Calculations on Sc$_{2}$RhAu [No. 123] with HSE06 yield a bulk elastic modulus of 127 GPa.

With PET-OMAD-S (machine-learned potential), we obtain for Ru$_{3}$IrGa$_{4}$ [No. 229] a bulk elastic modulus of 211 GPa.

With SevenNet-l3i5+D3(BJ) (machine-learned potential), we obtain for GeSbS$_{3}$ [No. 148] a bulk elastic modulus of 31 GPa.

Calculations on RuIrCu [No. 129] with PBEsol yield a bulk elastic modulus of 272 GPa.

Calculations on ScTiPtGa [No. 99] with HSE06 yield a bulk elastic modulus of 128 GPa.

Calculations on InGaAlVAs$_{4}$ [No. 6] with PBEsol yield a bulk elastic modulus of 66 GPa.

With SevenNet-l3i5+D3(BJ) (machine-learned potential), we obtain for Ag$_{2}$TeF$_{6}$ [No. 162] (remark: doubtful: the cell is unstable against strain in DFT) a bulk elastic modulus of 44 GPa.

With PET-MAD-S 1.6 (machine-learned potential), we obtain for Al5P2As3 [R3m] a bulk elastic modulus of 72 GPa.